Calculated properties

A neutral Sr vacancy in Sr2AuBi (P4/mmm) (32-atom cell) was studied in PBEsol, where its density of states N(E) averaged over approximately E_F ± 0.4 eV equals 0.342 states/eV per atom.

Within PBEsol, a P-on-N substitution (next to 2 Mg and 4 Zr) in MgZr3N4 (I4/mmm) (1/20 substitution) is found to have a density of states N(E) averaged over approximately E_F ± 0.4 eV of 0.219 states/eV per atom.

Within HSEsol, a neutral Nb vacancy (site 5 of 5) in Nb14MoIn (P4/mmm) (32-site supercell) is found to have a density of states N(E) averaged over approximately E_F ± 0.4 eV of 0.852 states/eV per atom.

Within r²SCAN, TiNi2Sn (Fm-3m) is found to have a density of states N(E) averaged over approximately E_F ± 0.4 eV of 0.614 states/eV per atom.

Within HSE06, a P-on-N substitution (next to 3 Ta and 3 Ti) in Ti2TaW2N5 (P3m1) (1/20 substitution) is found to have a density of states N(E) averaged over approximately E_F ± 0.4 eV of 0.306 states/eV per atom.

Within rVV10, a P-on-S substitution (site 1 of 2) in Pt2SSe2Te (Cm) (1/6 substitution) is found to have a density of states N(E) averaged over approximately E_F ± 0.4 eV of 0.289 states/eV per atom.

Mo8P5 (Pm) was studied in HSE06, where its density of states N(E) averaged over approximately E_F ± 0.4 eV equals 0.410 states/eV per atom.

BaCaIr2N2 (P-4m2) was studied in LDA, where its density of states N(E) averaged over approximately E_F ± 0.4 eV equals 0.402 states/eV per atom.

Within PBEsol, KAgF3 (Pnma) is found to have a density of states N(E) averaged over approximately E_F ± 0.4 eV of 0.284 states/eV per atom.

Within r²SCAN, a neutral Pt vacancy in Y2PtAl6Ge4 (R-3m) (52-site supercell) is found to have a density of states N(E) averaged over approximately E_F ± 0.4 eV of 0.233 states/eV per atom.

Within HSE06, a Cd-on-Al substitution in V2Ir3Al (P4/mmm) (1/4 substitution) is found to have a density of states N(E) averaged over approximately E_F ± 0.4 eV of 0.620 states/eV per atom.

Within PBEsol, TaMo2B2 (P4/mbm) is found to have a density of states N(E) averaged over approximately E_F ± 0.4 eV of 0.469 states/eV per atom.

Within HSE06, an In-on-Ag substitution (next to 10 Ag and 2 Pd) in Pd2Ag7 (P-31m) (1/21 substitution) (remark: doubtful) is found to have a density of states N(E) averaged over approximately E_F ± 0.4 eV of 0.314 states/eV per atom.

Within HISS, Au substituting for Pt (site 1 of 2) in Pt4Cu3 (R3) (1 in 16) is found to have a density of states N(E) averaged over approximately E_F ± 0.4 eV of 0.430 states/eV per atom.

Within PBEsol, a neutral Ir vacancy in IrGe2 (Fm-3m) (24-atom cell) is found to have a density of states N(E) averaged over approximately E_F ± 0.4 eV of 0.457 states/eV per atom.

Within MS0, CaAlSi (I4_1md) is found to have a density of states N(E) averaged over approximately E_F ± 0.4 eV of 0.325 states/eV per atom.

Within r2SCAN+SOC, Hf2Ti3Rh (R-3m) is found to have a density of states N(E) averaged over approximately E_F ± 0.4 eV of 1.191 states/eV per atom.

Neutral interstitial H in Cu3BiO4 (Pm-3n) (32-site supercell) was studied in r2SCAN+SOC, where its density of states N(E) averaged over approximately E_F ± 0.4 eV equals 0.380 states/eV per atom.

Within vdW-DF-cx, an Au-on-Ir substitution in ZrIr2Cu (P4/mmm) (x_Au = 12.5%) is found to have a density of states N(E) averaged over approximately E_F ± 0.4 eV of 0.496 states/eV per atom.

A Pd-on-Ru substitution in SrRu2P2 (I4/mmm) (1/10 substitution) was studied in r²SCAN, where its density of states N(E) averaged over approximately E_F ± 0.4 eV equals 0.312 states/eV per atom.

Within r2SCAN+D3(BJ)+SOC, neutral interstitial H in Sc8As3Te3Se (R-3m) (30-site supercell) is found to have a density of states N(E) averaged over approximately E_F ± 0.4 eV of 0.536 states/eV per atom.

Within HSE06, an As-on-Au substitution in Hf4AuGeN2 (P-6m2) (1/4 substitution) is found to have a density of states N(E) averaged over approximately E_F ± 0.4 eV of 0.299 states/eV per atom.

Within PBEsol, a Ni-on-Co substitution in Fe5CoPt4 (Pmmm) (1/4 substitution) is found to have a density of states N(E) averaged over approximately E_F ± 0.4 eV of 0.898 states/eV per atom, a spin polarization near the Fermi level of -28.79 %, a net μ_spin per cell of 66.5 Bohr magnetons and a maximum atom-resolved spin moment of 2.885 Bohr magnetons.

Neutral interstitial H in HfTa3C2 (P6_3/mmc) (48-site supercell) was studied in r²SCAN, where its density of states N(E) averaged over approximately E_F ± 0.4 eV equals 0.514 states/eV per atom.